HSE06 on r2SCAN geometries run on amorphous In-Ga-Zn-O (In:Ga:Zn = 2:3:1), O atom (bonded to 2 Ga and 1 Zn; to 2 Ga without the defect; 2.88 Å from the defect) at an O vacancy holding one H (charge -1; as H on metal; the missing O was bonded to 1 In, 2 Ga and 1 Zn; nearest metals Ga at 1.6 Å, Ga at 1.8 Å, Zn at 2.5 Å, In at 2.8 Å and Ga at 3.3 Å) (remark: such values missed their lab check; a learned potential made the glass; metals trap two of the electrons, and in HSE06 such forms are almost never as stable as charge +1) finished: C_Q (e²qQ/h) of ¹⁷O = -2.89 MHz